Calculated properties

At the r2SCAN+rVV10 level, a 6-atom W cluster on TiN(111), with a full layer of NH in the places of the next N (lowest heaped or upright form) (remark: an idealized termination) shows a shortest W-W internuclear distance in the cluster of 2.37 angstrom, a d_min(N_surf) of 2.05 angstrom, a Q_Bader of the cluster of 2.34 e, a cluster net spin magnetic moment from Hirshfeld analysis of 1.1 μ_B and an E_adh, frozen free-cluster reference (positive = bound) of 8.32 eV.